compound; symmetry; functional; remark; formation energy per atom [eV/atom]
Ba2BiTaO6; C2/m; GGA-PBEsol; -; -2.66
cubic Zr3N4; -; GGA-PBEsol; -; -1.73
TiNbSi2As2; P4mm; PET-OMAD-S (machine-learned potential); -; -0.71
Sn4GeTe5; I4/mmm; PET-OMat-S (machine-learned potential); -; -0.24
Cr3Mg4Al4; Cm; BEEF-vdW; doubtful: it includes the strain energy of another functional's geometry; 0.13
Hf4N2AsS; P-6m2; MACE-MPA-0 (machine-learned potential); -; -1.40
CoWP2; P63/mmc; SOGGA11; -; -0.62
MnFe2Ni5; Cmmm; PET-OMat-S (machine-learned potential); -; -0.05
Rh2CoAgAl4; R-3m; rev-vdW-DF2; doubtful: it includes the strain energy of another functional's geometry; -0.63
TiAsS4; P2/m; BEEF-vdW; -; -0.65
InGa5P3Sb3; P3m1; GGA-PBEsol; -; -0.13
AuGaSnSe4; I-4; GGA-PBEsol; -; -0.32
CsHg2AlTe4; I222; PET-OMat-S (machine-learned potential); -; -0.49
Co3B; I-42m; r²SCAN; doubtful; -0.13
ordered ZnSiSb0.5P0.5As; C2; r²SCAN; -; -0.22
SrCd3Al2; P6/mmm; PBEsol+D3(BJ); -; -0.12
Ir8Co; I4/mmm; PET-OMat-S (machine-learned potential); -; 0.01
Nb4Ni3Ir5; Pm; SevenNet-0 (machine-learned potential); -; -0.33
CaAgBi2; P4/nmm; PET-MAD-S 1.6 (machine-learned potential); -; -0.46
C3Si; Pmma; MACE-MPA-0 (machine-learned potential); doubtful: it relaxed to a cell whose proportions differ from the given one's by over 8%; 0.40
Ni3B2; Immm; r2SCAN+rVV10; doubtful: it includes the strain energy of another functional's geometry; -0.24
InMn4NiSe8; F-43m; optB88-vdW; doubtful: it includes the strain energy of another functional's geometry; -0.40
RuNi2Al3; P-3m1; rev-vdW-DF2; doubtful: it includes the strain energy of another functional's geometry; -0.65
NbPtSe2Te2; P-3m1; r2SCAN+rVV10; -; -0.48
SrNiTeO6; P312; revTPSS; doubtful: it includes the strain energy of another functional's geometry; -1.48
Ni8AuPdSn2; P3m1; HSE; -; -0.02
KIn6; Pm-3m; GGA-PBEsol; -; 0.23
Mn12Ge5; R32; GGA-PBEsol; doubtful; -0.10
ordered BaPdSe0.5S1.5; C2; GGA-PBEsol; -; -1.26
Ca6SO2F6; P-31m; HSE06+D3(BJ); -; -3.58
InSnSb; F-43m; GGA-PBEsol; -; 0.17
Co3BSbO7; Cm; PBE+U; -; -1.72